formula & symmetry & case & method & result \\
\hline
MgZn2-type Na₂Ba & - & neutral point defect V_Na (site 1 of 2), 36-atom simulation cell & r2SCAN meta-GGA & density of states within about 0.4 eV of the Fermi energy 0.825 states/eV per atom \\
orthorhombic ordered Ta₅Ge₂.₅Si₀.₅ & F222, #22 & neutral point defect V_Ta (11-fold site), 32-atom simulation cell & r2SCAN-L & density of states within about 0.4 eV of the Fermi energy 0.351 states/eV per atom \\
orthorhombic La₃ZnO & Imma, #74 & neutral point defect V_Zn, 30-atom simulation cell & DFT (PBEsol) & density of states within about 0.4 eV of the Fermi energy 0.845 states/eV per atom \\
rhombohedral Ca₂IrRh₃ & R3̄m, #166 & - & DFT-LDA & density of states within about 0.4 eV of the Fermi energy 1.118 states/eV per atom \\
hexagonal Hf₅Si₃ & P6₃/mcm, #193 & - & WC & density of states within about 0.4 eV of the Fermi energy 0.469 states/eV per atom \\
hexagonal dinickel germanide (Ni₂Ge) & P6₃/mmc, #194 & - & SCAN & density of states within about 0.4 eV of the Fermi energy 0.551 states/eV per atom \\
cubic Zr₆GaBi & Pm3̄, #200 & - & BEEF-vdW & density of states within about 0.4 eV of the Fermi energy 1.254 states/eV per atom \\
fluorite-type platinum dialuminide & - & point defect Lu_Pt, 1 in every 16 substituted & DFT (PBEsol) & density of states within about 0.4 eV of the Fermi energy 0.377 states/eV per atom \\
rhombohedral InGa₂BAs₄ & R3m, #160 & point defect Hg_In, 1 in every 4 substituted & r2SCAN+SOC & density of states within about 0.4 eV of the Fermi energy 0.089 states/eV per atom \\
orthorhombic WV₂IrO₈ & Imm2, #44 & - & HSE12s & density of states within about 0.4 eV of the Fermi energy 0.000 states/eV per atom; maximum atom-resolved spin moment 1.607 Bohr magnetons \\
trigonal Cr₂NbMoN₄ & P3m1, #156 & - & DFT (PBEsol) & density of states within about 0.4 eV of the Fermi energy 0.519 states/eV per atom \\
Au3Ag8 & C2/m & - & r2SCAN-L & density of states within about 0.4 eV of the Fermi energy 0.259 states/eV per atom \\